Simulation summary

Task: estimate the r2SCAN meta-GGA result for the Ni2Mn3(110) surface [P4/mmm] (slab thickness = 7.8 Å).
Answer: DOS near EF (about ±0.2 eV) 0.605 states/eV per atom and highest spin moment of any atom 4.312 Bohr magnetons

Task: estimate the EAM (force field) result for Pt2Ni4Al9 [R3].
Answer: maximum zone-centre vibrational frequency of the computational cell 353.6 1/cm and energy of mixing ΔE_mix (reference states: Al3Ni2 and Al3Pt2, both in space group P-3m1) -2.202 meV atom⁻¹

Task: estimate the HSE06 hybrid DFT result for the GaIr2CaSi(100) surface [P4/nmm] (slab thickness = 8.2 Å).
Answer: WF 4.1 eV

Task: estimate the DFT (PBEsol) result for AgTlS2 [C2/m].
Answer: cell volume per atom 20 Å3/atom